First-principles data

Ruddlesden-Popper phase Ba5Zr4O13, σ = 0, C2/c, ideal-RP-cell axes a ≤ b, monodomain, 0 K, clamped (fixed-strain) response by DFT-LDA (remark: its symmetry isn't settled) -> lowest principal static dielectric constant 31.1, intermediate principal static dielectric constant 42.2, ε_static (largest eigenvalue) 52.4
perovskite-phase SrTiO3 with 1 bismuth and 1 sodium co-substituted for strontium in every 8 formula units, most stable configuration found, fully relaxed, P1 symmetry, pseudocubic a ≤ b ≤ c, clamped single-domain values at 0 K by r2SCAN+rVV10 with PBEsol's Born charges and ε∞ (remark: this method missed its lab check; a very soft mode makes the permittivity uncertain along one axis; functionals disagree over twofold along one direction; functionals give different space groups; the cell is polar, so this may be a frozen ferroelectric's response; its force constants are noisier than usual; omits the quantum motion that keeps real SrTiO3 non-polar) -> lowest principal static dielectric constant 50.6, intermediate principal static dielectric constant 199, ε_static (largest eigenvalue) 850
perovskite SrZrO3 with 6 Sn for Zr in 8 formula units, one quasi-random cell, stress-free, space group P21/m, pseudocubic axes a ≤ b ≤ c, single domain at 0 K and fixed strain by r2SCAN+rVV10 with PBEsol's Born charges and ε∞ (remark: this method missed its lab check) -> lowest principal static dielectric constant 16.7, intermediate principal static dielectric constant 19.7, ε_static (largest eigenvalue) 19.7
rock-salt MgO with 1 Nb for Mg and 3 Li for Mg in 16 formula units, lowest arrangement found, stress-free, space group Fmm2, pseudocubic axes a ≤ b ≤ c, single domain at 0 K and fixed strain by GGA-PBEsol (remark: the same calculation in r2SCAN+rVV10 missed its lab check; r2SCAN+rVV10 misses the rise in permittivity seen in real (Be,Mg)O films) -> lowest principal static dielectric constant 13.7, intermediate principal static dielectric constant 13.9, ε_static (largest eigenvalue) 14.7
rutile-type TiO2 with 2 substitutional La on the Ti sublattice and 2 interstitial Li per 8-formula-unit cell, lowest in energy of the configurations sampled, zero-stress P1 structure, undistorted rutile axes a ≤ b, monodomain at 0 K with strain held fixed by r2SCAN+rVV10 with PBEsol's Born charges and ε∞ (remark: this method missed its lab check; the rutile cell is partly reconstructed; another form of the cell is lower in this method; undoped rutile TiO2 comes out much too soft) -> lowest principal static dielectric constant 16.8, intermediate principal static dielectric constant 19.5, ε_static (largest eigenvalue) 28.0
(Na, Nb) co-substituted perovskite SrTiO3 (2 Na on Sr sites and 2 Nb on Ti sites per 8 formula units), monodomain at 0 K and constant strain, one unstressed quasi-random configuration, SG P1, pseudocubic lattice parameters a ≤ b ≤ c by r2SCAN+rVV10 with PBEsol's Born charges and ε∞ (remark: this method missed its lab check; a very soft mode makes the permittivity uncertain along one axis; functionals give different space groups; the cell is polar, so this may be a frozen ferroelectric's response; its force constants are noisier than usual; omits the quantum motion that keeps real SrTiO3 non-polar) -> lowest principal static dielectric constant 67.9, intermediate principal static dielectric constant 107, ε_static (largest eigenvalue) 240
perovskite PbTiO3, (111) film at -2% biaxial strain, space group P1, pseudocubic axes a ≤ b ≤ c, single domain at 0 K and fixed strain by r2SCAN+rVV10 with PBEsol's Born charges and ε∞ (remark: this method missed its lab check; functionals give different space groups; the cell is polar, so this may be a frozen ferroelectric's response; one mode may be slightly unstable) -> lowest principal static dielectric constant 37.5, intermediate principal static dielectric constant 232, ε_static (largest eigenvalue) 264
perovskite SrZrO3:Mg (1 Mg_Sr per 8 f.u.), σ = 0, SG Pm, a_pc ≤ b_pc ≤ c_pc, single-domain, T = 0 K, constant strain by r2SCAN+rVV10 with PBEsol's Born charges and ε∞ (remark: this method missed its lab check; the cell is polar, so this may be a frozen ferroelectric's response) -> lowest principal static dielectric constant 27.4, intermediate principal static dielectric constant 31.1, ε_static (largest eigenvalue) 33.1
perovskite SrTiO3 with 4 Ba for Sr in 8 formula units, one quasi-random cell, (111) film at 0% biaxial strain, space group Cc, pseudocubic axes a ≤ b ≤ c, single domain at 0 K and fixed strain by r2SCAN+rVV10 with PBEsol's Born charges and ε∞ (remark: this method missed its lab check; for one orientation of the dopants; the cell is polar, so this may be a frozen ferroelectric's response; omits the quantum motion that keeps real SrTiO3 non-polar) -> lowest principal static dielectric constant 60.1, intermediate principal static dielectric constant 125, ε_static (largest eigenvalue) 144
perovskite BaTiO3 with 2 Na for Ba and 2 Nb for Ti in 8 formula units, one quasi-random cell, stress-free, space group Cm, pseudocubic axes a ≤ b ≤ c, single domain at 0 K and fixed strain by DFT-LDA (remark: the same calculation in r2SCAN+rVV10 missed its lab check; the cell is polar, so this may be a frozen ferroelectric's response) -> lowest principal static dielectric constant 45.7, intermediate principal static dielectric constant 105, ε_static (largest eigenvalue) 186
(001) BaTiO3/BaZrO3 perovskite SL, 3 and 1 cation planes in turn, stress-free, space group Pmc21, pseudocubic axes a ≤ b, single domain at 0 K and fixed strain by DFT-LDA (remark: the same calculation in r2SCAN+rVV10 missed its lab check; the cell is polar, so this may be a frozen ferroelectric's response) -> lowest principal static dielectric constant 29.1, intermediate principal static dielectric constant 41.5, ε_static (largest eigenvalue) 97.2
CaTiO3 perovskite with 1 W on Ti sites and 1 calcium vacancy per 8 f.u., most stable configuration found, fully relaxed, P1 symmetry, pseudocubic a ≤ b ≤ c, clamped single-domain values at 0 K by DFT-LDA (remark: the same calculation in r2SCAN+rVV10 missed its lab check; the perovskite cell's tilts and polarity may come from its cation order; the cell is polar, so this may be a frozen ferroelectric's response; r2SCAN+rVV10 overestimates undoped CaTiO3's permittivity) -> lowest principal static dielectric constant 120, intermediate principal static dielectric constant 129, ε_static (largest eigenvalue) 159
perovskite-phase CaTiO3 with 1 indium and 1 niobium co-substituted for titanium in every 8 formula units, most stable configuration found, fully relaxed, P1 symmetry, pseudocubic a ≤ b ≤ c, clamped single-domain values at 0 K by DFT-LDA (remark: the same calculation in r2SCAN+rVV10 missed its lab check; the cell is polar, so this may be a frozen ferroelectric's response; r2SCAN+rVV10 overestimates undoped CaTiO3's permittivity) -> lowest principal static dielectric constant 89.5, intermediate principal static dielectric constant 152, ε_static (largest eigenvalue) 243
BaTiO3 perovskite with 1 Zn on Ti sites and 1 oxygen vacancy per 8 f.u., lowest-energy ordering found, stress-free Cm structure, pseudocubic setting with a ≤ b ≤ c, clamped single-domain response at 0 K by DFT-LDA (remark: the same calculation in r2SCAN+rVV10 missed its lab check; the cell is polar, so this may be a frozen ferroelectric's response) -> lowest principal static dielectric constant 54.3, intermediate principal static dielectric constant 166, ε_static (largest eigenvalue) 197
perovskite SrZrO3 with 2 Ta for Zr and 1 Sr vacancy in 8 formula units, lowest arrangement found, stress-free, space group P1, pseudocubic axes a ≤ b ≤ c, single domain at 0 K and fixed strain by DFT-LDA (remark: the same calculation in r2SCAN+rVV10 missed its lab check; the cell is polar, so this may be a frozen ferroelectric's response) -> lowest principal static dielectric constant 34.3, intermediate principal static dielectric constant 40.6, ε_static (largest eigenvalue) 41.4
perovskite SrTiO3 with 3 Nd for Sr and 3 Al for Ti in 8 formula units, one quasi-random cell, stress-free, space group P1, pseudocubic axes a ≤ b ≤ c, single domain at 0 K and fixed strain by r2SCAN+rVV10 with PBEsol's Born charges and ε∞ (remark: this method missed its lab check; the cell is polar, so this may be a frozen ferroelectric's response; omits the quantum motion that keeps real SrTiO3 non-polar) -> lowest principal static dielectric constant 41.7, intermediate principal static dielectric constant 89.9, ε_static (largest eigenvalue) 116